First-principles data

Crystal; Symmetry; System; Method; Surface energy σ [J m-2]
La3Pt2NiZnSn2; Amm2; (010) surface, 12.9 Å film; PBEsol; 1.12